BaSrMg (Imma), at the lattice parameters of BaCaMg by HSE → density of states within about 0.2 eV of the Fermi energy 1.126 states/eV per atom
NbTa2Mo (F-43m) by SCAN+rVV10 → density of states within about 0.2 eV of the Fermi energy 1.036 states/eV per atom, average v_F 6.125 10⁵ m/s
Zr2Pt2GeSn (R3m) by r²SCAN → average volume per atom 20.6 Å³ per atom
MgCoMn3O8 (P6_3mc) by DFT-LDA (remark: not the ground state) → maximum spin magnetic moment on a single atom 2.618 Bohr magnetons